Computed values

WMo3S8 (space group Pmm2) by GFN1-xTB (tight binding) (remark: doubtful: it relaxed to a cell whose proportions differ from the given one's by over 8%) → hole effective mass m_h* harmonically averaged over directions 0.942 m_0, arithmetic mean of the Voigt and Reuss shear moduli 27.97 GPa, modulus of elasticity (Hill average) 71.92 GPa, ν_VRH 0.285
TiSi2O6 (space group C2/c) by GGA-PBE (remark: doubtful) → hole effective mass m_h* harmonically averaged over directions 2.231 m_0
ordered OsGe0.25Si0.75 (space group R3), +3% biaxial strain parallel to (11-20) by GGA-PBE (remark: doubtful: the gap is so narrow that the bands may be inverted) → hole effective mass m_h* harmonically averaged over directions 0.764 m_0
Y2Sc2InN5 (space group R3m), +0.5% biaxial strain parallel to (0001) by GGA-PBEsol → hole effective mass m_h* harmonically averaged over directions 0.601 m_0, strain energy per atom 0.842 meV per atom, average in-plane stress (σ_xx + σ_yy)/2 (tensile > 0) 2.055 GPa
B2NP (space group Amm2), P = 1 GPa by r2SCAN+D3(BJ) (remark: doubtful) → hole effective mass m_h* harmonically averaged over directions 0.449 m_0
Zr3GeO8 (space group C2/m) by GGA-PBE → hole effective mass m_h* harmonically averaged over directions 2.103 m_0, arithmetic mean of the Voigt and Reuss shear moduli 95.42 GPa, modulus of elasticity (Hill average) 245.8 GPa, ν_VRH 0.288, speed of sound (longitudinal, polycrystalline) 7.728 km s⁻¹
ordered GeS0.25Se0.25Te0.5 (space group Pm) by r2SCAN+rVV10 → hole effective mass m_h* harmonically averaged over directions 0.211 m_0
ordered SnS0.125Se0.5Te0.375 (space group Pm) by LDA → hole effective mass m_h* harmonically averaged over directions 0.357 m_0
Ba2HfPbO6 (space group P4/mmm), +1.5% biaxial strain parallel to (001) by SCAN (remark: doubtful) → hole effective mass m_h* harmonically averaged over directions 1.556 m_0
YIn3Al2N6 (space group Cm) by rev-vdW-DF2 → hole effective mass m_h* harmonically averaged over directions 1.141 m_0
2H-MoTe2 (space group P63/mmc), -1.5% biaxial strain in the (0001) plane by GLLB-SC → hole effective mass m_h* harmonically averaged over directions 0.742 m_0
NaAsSe2 (space group R-3m) by r²SCAN (remark: doubtful) → hole effective mass m_h* harmonically averaged over directions 0.884 m_0